Simulation summary

| formula | space group | theory | result |
|---|---|---|---|
| hexagonal PtCd2Ga intermetallic | P63/mmc | r2SCAN | states at the Fermi level 0.18 per eV per atom |
| orthorhombic Sr2Ni2Ir intermetallic | Immm | r2SCAN | states at Fermi level with spin-orbit coupling 0.58 per eV per atom |